| Compound | Space group | Method | Remark | Magnetic moment [μB/atom] |
|---|---|---|---|---|
| orthorhombic Fe2LiNbP2 | Pmma | DFT-PBEsol | the magnetic order is undecided | 0.00 |
| monoclinic ordered SrMg1.5Zn0.5P2 | Pm | LAK | - | 0.00 |